| Compound | Case | Theory | Remark | Average length of the stretching bonds [Å] |
|---|---|---|---|---|
| clean Si(001)-2×1 | band of the Si-P stretch of PH2 bonded to Si (mixed with the skeletal bend at Si bonded to C, P and two Si; skeletal bend at CH bonded to three Si; one mode per cell) at the reacting site after the step PH3(g) → PH2* + H* (at the two atoms of one dimer (bare Si and bare C)), 2.4 nm² cell | PBEsol | the product may have lower forms | 2.272 |
| bare α-Al2O3(0001) | band of the antisymmetric C-H stretch of CH3 bonded to N (one mode per cell) at the reacting site after the step SiMe3(NMe2) → SiMe3* + NMe2*, 1.4 nm² cell | PBEsol | the product may have lower forms | 1.105 |